Calculated properties

Within HSE06 hybrid DFT, BaSrLaAlO5 [P4/nmm] is found to have a volume of 14.4 Å³/atom.